Computed values

According to r2SCAN+rVV10, a slab model of the monoclinic Hf0.5Zr0.5O2 (110) surface (P21/c, free-standing, 8 cation layers) (layered Hf/Zr ordering, 5 adsorbed H2O per face, 38 Å² surface cell) (remark: not checked against measurements; some molecules are loosely bound and turn easily; sensitive to the arrangement of H) has an average nearest-neighbour bond length in cation plane 1 starting from the higher-vacuum-level face of 2.127 Å, an average nearest-neighbour bond length in cation plane 2 starting from the higher-vacuum-level face of 2.131 Å, an average nearest-neighbour bond length in cation plane 3 starting from the higher-vacuum-level face of 2.135 Å, an average nearest-neighbour bond length in cation plane 4 starting from the higher-vacuum-level face of 2.135 Å, an average nearest-neighbour bond length in cation plane 5 starting from the higher-vacuum-level face of 2.136 Å and an average nearest-neighbour bond length in cation plane 6 starting from the higher-vacuum-level face of 2.135 Å. According to scalar-relativistic r2SCAN, an isolated pair of neutral C and As atoms (lowest electronic state found, head-on collision, by centre-of-mass energy) (remark: not checked against measurements) has a classical turning point at 1 eV of 1.303 Å, a classical turning point at 3 eV of 1.260 Å, a classical turning point at 10 eV of 1.159 Å, a classical turning point at 30 eV of 1.002 Å, a classical turning point at 100 eV of 0.769 Å and a classical turning point at 300 eV of 0.556 Å.